DFT results

We ran r2SCAN+D3(BJ)-ATM on a neutral tantalum-on-niobium antisite defect (TaNb) in monoclinic Nb2Ta6CN3 in P2/m (simulation box of 24 atoms) and found that its mean density of states in a window of roughly ±0.4 eV centred on EF is 0.396 states/eV per atom. We ran rev-vdW-DF2 on a strontium-on-barium substitution (SrBa) in tetragonal Ba-Mg-Au-Ag compound BaMg2AuAg in I4mm (1 of 5 replaced) and found that its mean density of states in a window of roughly ±0.4 eV centred on EF is 0.492 states/eV per atom. We ran DFT-PBEsol on triclinic Cs-Hg compound CsHg in P-1 and found that its mean density of states in a window of roughly ±0.4 eV centred on EF is 0.703 states/eV per atom. When a neutral Nb-on-Mg antisite in MgNb2Ir3 in P4/mmm (24-atom cell) is calculated with HSEsol, the mean density of states in a window of roughly ±0.4 eV centred on EF is 0.578 states/eV per atom. When a lithium-on-zinc substitution (LiZn) in trigonal Zn3AuRhIrZr3 in P3 (1 of 9 replaced) is calculated with DFT (r2SCAN), the mean density of states in a window of roughly ±0.4 eV centred on EF is 0.586 states/eV per atom. When a neutral oxygen interstitial (O_i) in trigonal Zr2O (zirconium oxide) in P-3m1 (simulation box of 27 atoms) is calculated with DFT (LDA), the mean density of states in a window of roughly ±0.4 eV centred on EF is 0.414 states/eV per atom. When a germanium-on-silicon substitution (GeSi) (site 3 of 3) in cubic Mn3Fe8Si5 (manganese iron silicide) in Pm-3m (with 20% germanium) is calculated with vdW-DF-C09, the mean density of states in a window of roughly ±0.4 eV centred on EF is 0.689 states/eV per atom, the electron spin polarization in an energy window around EF is 76.94 %, the total spin moment ms of the cell is 9.005 μB and the highest spin moment of any atom is 2.446 μB. We ran DFT-PBEsol on a substitutional aluminum dopant (AlW) in W (1 of 32 replaced) and found that its mean density of states in a window of roughly ±0.4 eV centred on EF is 0.428 states/eV per atom.